Calculated properties

Q: What does PBE give for L12 Pt3In (Pm-3m)?
A: The density of electronic states g(E) within roughly 0.2 eV on either side of the Fermi level is 0.748 states/eV per atom, the average Fermi velocity is 3.956 10⁵ m/s, the Voigt–Reuss–Hill shear modulus is 68.05 GPa, the Young's modulus (Voigt–Reuss–Hill average) is 183.3 GPa, the C11 is 263.6 GPa and the C12 is 166.9 GPa.